DFT results

SeSnTe3Zn3 (#123) / PBEsol / single-crystal elastic constant C33: 104.3 GPa / single-crystal elastic constant C44: 24.84 GPa / isotropic Poisson ratio (VRH): 0.292 / polycrystalline P-wave velocity: 3.744 km/s / transverse wave speed c_T in a polycrystalline solid: 2.030 km/s / Θ_D (elastic): 233.9 K
Al3IrNiZnZr3 (#174) / PBEsol / single-crystal elastic constant C33: 175.8 GPa / single-crystal elastic constant C44: 99.75 GPa / isotropic Poisson ratio (VRH): 0.307 / polycrystalline P-wave velocity: 5.531 km/s / transverse wave speed c_T in a polycrystalline solid: 2.918 km/s / Θ_D (elastic): 381.1 K
Bi2O2Te (bismuth oxytelluride) (#139) / PBEsol / single-crystal elastic constant C33: 104.2 GPa / single-crystal elastic constant C44: 33.72 GPa / isotropic Poisson ratio (VRH): 0.293 / polycrystalline P-wave velocity: 3.707 km/s / transverse wave speed c_T in a polycrystalline solid: 2.006 km/s / Θ_D (elastic): 246.1 K
CaLaPd2Sb2 (P-3m1) / PBEsol / single-crystal elastic constant C33: 48.32 GPa / single-crystal elastic constant C44: 34.22 GPa / isotropic Poisson ratio (VRH): 0.318 / polycrystalline P-wave velocity: 3.717 km/s / transverse wave speed c_T in a polycrystalline solid: 1.922 km/s / Θ_D (elastic): 222.2 K
Ti4Zn (#139) / PBEsol / single-crystal elastic constant C33: 154.3 GPa / single-crystal elastic constant C44: 64.87 GPa / orientationally averaged unscreened plasma frequency: 3.773 eV / intraband plasma energy for polarisation parallel to the basal plane: 4.103 eV / intraband plasma frequency ω_p (E ∥ c): 3.008 eV / bulk resistivity × MFP, directional mean: 10.18 10⁻¹⁶ Ω m²
ScGeSbTe4 (R3m) / rVV10 / single-crystal elastic constant C33: 45.98 GPa / single-crystal elastic constant C44: 26.10 GPa / isotropic Poisson ratio (VRH): 0.251
CaHg2Sn2Sr (#156) / HSE12s / single-crystal elastic constant C33: 53.14 GPa / single-crystal elastic constant C44: 36.31 GPa / isotropic Poisson ratio (VRH): 0.226 / polycrystalline P-wave velocity: 3.277 km/s / transverse wave speed c_T in a polycrystalline solid: 1.950 km/s / Θ_D (elastic): 211.9 K
NaLiSe (P4/nmm) / PBEsol / single-crystal elastic constant C33: 55.31 GPa / single-crystal elastic constant C44: 20.36 GPa / isotropic Poisson ratio (VRH): 0.233 / polycrystalline P-wave velocity: 4.391 km/s / transverse wave speed c_T in a polycrystalline solid: 2.591 km/s / Θ_D (elastic): 316.4 K
Zr2Zn2GaAl (P-6m2) / PBEsol / single-crystal elastic constant C33: 177.7 GPa / single-crystal elastic constant C44: 103.6 GPa / orientationally averaged unscreened plasma frequency: 3.852 eV / intraband plasma energy for polarisation parallel to the basal plane: 2.790 eV / intraband plasma frequency ω_p (E ∥ c): 5.379 eV / bulk resistivity × MFP, directional mean: 17.84 10⁻¹⁶ Ω m²
AgAsSr2 (#166) / PBEsol / single-crystal elastic constant C33: 27.07 GPa / single-crystal elastic constant C44: 20.89 GPa / isotropic Poisson ratio (VRH): 0.264 / polycrystalline P-wave velocity: 3.234 km/s / transverse wave speed c_T in a polycrystalline solid: 1.831 km/s / Θ_D (elastic): 189.5 K
CuHfW (#129) / r2SCAN / single-crystal elastic constant C33: 287.8 GPa / single-crystal elastic constant C44: 81.23 GPa / isotropic Poisson ratio (VRH): 0.297 / polycrystalline P-wave velocity: 4.542 km/s / transverse wave speed c_T in a polycrystalline solid: 2.439 km/s / Θ_D (elastic): 320.4 K
BO4Ta (#141) / PBEsol / single-crystal elastic constant C33: 649.2 GPa / single-crystal elastic constant C44: 162.9 GPa / isotropic Poisson ratio (VRH): 0.262 / polycrystalline P-wave velocity: 8.011 km/s / transverse wave speed c_T in a polycrystalline solid: 4.550 km/s / Θ_D (elastic): 727.9 K
Pt3Ti5 (#115) / HSE06 / single-crystal elastic constant C33: 361.7 GPa / single-crystal elastic constant C44: 80.69 GPa / isotropic Poisson ratio (VRH): 0.298 / polycrystalline P-wave velocity: 5.323 km/s / transverse wave speed c_T in a polycrystalline solid: 2.854 km/s / Θ_D (elastic): 380.8 K
InY4Zn2Al (R-3m) / PBEsol / single-crystal elastic constant C33: 144.0 GPa / single-crystal elastic constant C44: 34.18 GPa / isotropic Poisson ratio (VRH): 0.255 / polycrystalline P-wave velocity: 4.610 km/s / transverse wave speed c_T in a polycrystalline solid: 2.643 km/s / Θ_D (elastic): 306.9 K
AsBiCa2Cu2 (#187) / PBEsol / single-crystal elastic constant C33: 64.68 GPa / single-crystal elastic constant C44: 31.27 GPa / isotropic Poisson ratio (VRH): 0.254 / polycrystalline P-wave velocity: 4.075 km/s / transverse wave speed c_T in a polycrystalline solid: 2.340 km/s / Θ_D (elastic): 277.3 K
Au2SrZn2Zr (#164) / PBEsol / single-crystal elastic constant C33: 92.12 GPa / single-crystal elastic constant C44: 14.30 GPa / orientationally averaged unscreened plasma frequency: 4.182 eV / intraband plasma energy for polarisation parallel to the basal plane: 4.847 eV / bulk resistivity × MFP, directional mean: 15.62 10⁻¹⁶ Ω m² / product of resistivity and electron mean free path in the ab plane: 12.06 10⁻¹⁶ Ω m²